Simulation summary

When a defect pair of antisite Ga on the As sublattice and a C-for-As substitution in zinc-blende gallium arsenide (charge 0, spin 1/2, about Cs symmetry, nucleus: As with 4 Ga at 2.46 to 2.48 Å, 3.79 Å from the atom with the most spin, mean of 2 alike) is calculated with DD-PBE0 on HSE06 geometries (remark: probably depends on the cell's size), the arsenic-75 quadrupolar coupling constant CQ is 28.1 MHz and the ∫(ρ↑ − ρ↓) dV over the atom's Voronoi cell is 0.027 electrons.